Computed values

Formula & Space group & System & Method & Remark & Result \\
\hline
amorphous SiO2 of ordinary density, built by bond switching & - & one N2 molecule, at one cell's lowest site, centred 3.13 Å from the nearest atom of the undisturbed glass, closest contact N to O 3.05 Å & rev-vdW-DF2 on r2SCAN+rVV10 geometries & not checked against measurements; the glass is a bond-switching model & solution energy (from the free gas, negative if bound) -0.25 eV \\
amorphous Al2O3 & - & one H2O molecule, at one cell's lowest site, centred 1.75 Å from the nearest atom of the undisturbed glass, closest contact H to O 1.36 Å & rev-vdW-DF2 on r2SCAN+rVV10 geometries & not checked against measurements; a learned potential made the glass; bonds of the glass change; for the intact gas, which may also react with the glass & solution energy (from the free gas, negative if bound) 0.15 eV \\
additional ruthenium atom in the amorphous Zr₂Al₂O₇ matrix & - & charge -1, Fermi level at mid-gap, mean over cells' lowest sites & HSE06 on r2SCAN geometries & not checked against measurements; a learned potential made the glass & solution energy (against a free Ru atom) -0.48 eV \\
HfC & Fm-3m, no. 225 & copper dopant on a hafnium site, rich limits set by the pure elements or spontaneous vacancies, ignoring other compounds & PBEsol on r2SCAN geometries & not checked against measurements & solution energy (Hf-rich, Cu from bulk Cu) 6.41 eV; solution energy (C-rich, Cu from bulk Cu) 5.19 eV \\
additional rhodium atom in the amorphous WSi₂ matrix & - & relaxed from the largest voids, mean over sites & PBEsol on r2SCAN geometries & not checked against measurements; a learned potential made the glass & solution energy (against bulk Rh) -2.01 eV \\
additional copper atom in the amorphous In₂O₃ matrix & - & charge +2, Fermi level at mid-gap, mean over cells' lowest sites & r2SCAN+rVV10 on r2SCAN geometries & not checked against measurements; a learned potential made the glass & solution energy (against bulk Cu) -1.26 eV; solution energy (against a free Cu atom) -5.39 eV \\
interstitial La in amorphous BN with sp²-hybridized bonding & - & charge +3, Fermi level at mid-gap, mean over cells' lowest sites & PBEsol on r2SCAN geometries & not checked against measurements; the glass is a bond-switching model; the glass settled further in some cells & solution energy (against bulk La) -1.23 eV; solution energy (against a free La atom) -5.98 eV \\
additional bismuth atom in the amorphous SiO₂ matrix & - & charge 0, mean over cells' lowest sites & r²SCAN & not checked against measurements; a learned potential made the glass & solution energy (against bulk Bi) 2.33 eV; solution energy (against a free Bi atom) 0.05 eV \\
Mo2N & I41/amd & Ag on Mo's site & r²SCAN & not checked against measurements; the host's order may not be its lowest; the perfect host can distort, which makes this less sure; may not be converged with the cell's size & solution energy (against bulk Ag and bulk Mo) 1.40 eV \\
organosilicate glass (SiCOH) with CH2 as a quarter of its bridges (modelled as Si32C16O48H32) & - & one Kr atom, at one cell's lowest site, centred 2.96 Å from the nearest atom of the undisturbed glass, closest contact Kr to H 3.00 Å & rev-vdW-DF2 on r2SCAN+rVV10 geometries & not checked against measurements; the glass is a bond-switching model & solution energy (from the free gas, negative if bound) -0.28 eV \\
Ir_i in a-SiN:H ([H] = 20 at.%) & - & charge 0, mean over cells' lowest sites & DD-PBE0 on r2SCAN geometries & not checked against measurements; the glass is a bond-switching model & solution energy (against a free Ir atom) -4.84 eV \\
excess Na atom dissolved in OSG (SiCOH) with 1 methyl : 3 Si & - & charge +1, Fermi level at mid-gap, mean over cells' lowest sites & r²SCAN & not checked against measurements; the glass is a bond-switching model & solution energy (against bulk Na) -1.44 eV; solution energy (against a free Na atom) -2.52 eV \\